Computed values

[MACE-MPA-0 (machine-learned potential)] CoPdNi3 [Imm2], +1.2% uniaxial strain along [001]: E_strained − E_unstrained = 1.028 meV atom⁻¹, uniaxial normal stress (compression negative) = 2.232 GPa
[rev-vdW-DF2] ZrSnSe4 [No. 10], at the lattice parameters of ZrTiSe4: D(E) averaged from about 0.2 eV below to about 0.2 eV above E_F = 0.249 states/eV per atom